DFT results

r2SCAN+rVV10//rev-vdW-DF2 gives *CH₃C + *O → *CH₂C + *OH on Mo(110) (remark: the same calculation in rev-vdW-DF2 missed its lab check) an energy barrier measured from the isolated adsorbed reactants of 1.63 eV.

optB88-vdW//rev-vdW-DF2 gives *NH₃ + *I → *NH₂ + *HI on Ru(0001) (remark: the same calculation in rev-vdW-DF2 missed its lab check; only an estimate, as no saddle converged; the top lies below the separated reactants or products) an energy barrier measured from the isolated adsorbed reactants of 2.16 eV.